crystal, theory, DOS within ~0.4 eV of EF [states/eV per atom], polycrystalline shear modulus in the Voigt-Reuss-Hill approximation [GPa], VRH-averaged elastic modulus E [GPa], elastic constant C11 [GPa], elastic constant C12 [GPa], elastic constant C44 [GPa]
antiperovskite La₃AlN, DFT-PBEsol, 0.579, 45.55, 112.8, 146.9, 34.39, 39.53